Calculated properties

crystal & space group & case & theory & remark & result \\
\hline
monoclinic HfO2 & P21/c & In on Hf's site next to Nb on Hf's site, charge -1, spin 1/2, about C1 symmetry, nucleus: O with 3 Hf at 2.15 to 2.26 Å and 1 Nb at 2.16 Å, 2.16 Å from the atom with the most spin & r²SCAN on HSE06 geometries & in a test radical the isotropic part was over 25% off the all-electron value & ¹⁷O isotropic hyperfine coupling constant -2.15 MHz; anisotropic ¹⁷O hyperfine coupling constant b (A∥ = a + 2b) -4.12 MHz \\
alpha-Al$_{2}$O$_{3}$ & #167 & $\mathrm{C_{O}}$–$\mathrm{Mg_{Al}}$ complex, charge -1, spin 1, about C1 symmetry, nucleus: O with 4 Al at 1.85 to 1.97 Å, 2.69 Å from the atom with the most spin & PBEsol on HSE06 geometries & - & ¹⁷O isotropic hyperfine coupling constant -13.9 MHz; anisotropic ¹⁷O hyperfine coupling constant b (A∥ = a + 2b) -3.67 MHz; ¹⁷O NQCC 2.05 MHz; net spin within the atom's Voronoi cell 0.049 electrons \\